Computed values

Within rev-vdW-DF2//r²SCAN+rVV10, the reaction [C2H3O2]* + MoCl5 → Cl* + [C2H3O2]MoCl4* at a full inhibitor layer of acetic acid (bound by AcOH + OH* → C2H3O2* + H2O; 4.1 per nm²), less one molecule per cell, on native oxide of molybdenum, modeled as amorphous MoO3 with 4.1 OH per nm² (1.46 nm² cell) (remark: not checked against measurements; a structure isn't fully relaxed; an unconfirmed saddle; one patch of a glass that a learned potential made; the reference layer relaxed to a lower form) is found to have a transition-state energy relative to the separated reactants of 0.41 eV.
The reaction Co(CO)3(NO) → Co(CO)2(NO)* + CO* at a full inhibitor layer of (dimethylamino)trimethylsilane (bound by SiMe3(NMe2) → SiC5H14N* + ½ H2; 1.9 per nm²), less one molecule per cell, on clean Ru(0001) surface (1.57 nm² cell) was studied in r²SCAN+rVV10 (remark: not checked against measurements; an unconfirmed saddle), where its transition-state energy relative to the separated reactants equals -4.30 eV and its ΔETS = ETS(with inhibitor) − ETS(without inhibitor), best site on each surface equals -0.41 eV.
Within optB88-vdW//r²SCAN+rVV10, the reaction [C2H3O2]* + Mo(CO)6 → [C2H3O2]Mo(CO)5* + CO at a full inhibitor layer of acetic acid (bound by AcOH → C2H3O2* + ½ H2; 5.6 per nm²) on clean TiN(100) (1.78 nm² cell) (remark: not checked against measurements; other bonds change too) is found to have a transition-state energy relative to the separated reactants of 1.72 eV, an activation energy from the adsorbed state of 2.34 eV, an energy change of reaction from isolated reactants to adsorbed products of 1.03 eV and a ΔE, separated reactants → separated products of 1.06 eV.
The reaction Si(OH)(OtBu)3 → Si(OtBu)3* + OH* (Si(OH)(OtBu)3 = tris(tert-butoxy)(hydroxy)silane) at a full inhibitor layer of butanethiol (bound by BuSH → C4H9S* + ½ H2; 6.1 per nm²), less one molecule per cell, on clean W(110) surface (1.48 nm² cell) was studied in optB88-vdW//r²SCAN+rVV10 (remark: not checked against measurements; a surface atom is drawn up, over an unknown barrier; from a constrained structure, not a true saddle; its electronic state is in doubt; the reference layer relaxed to a lower form), where its transition-state energy relative to the separated reactants equals 6.32 eV, its activation energy from the adsorbed state equals 7.33 eV and its ΔETS = ETS(with inhibitor) − ETS(without inhibitor), best site on each surface equals 7.90 eV.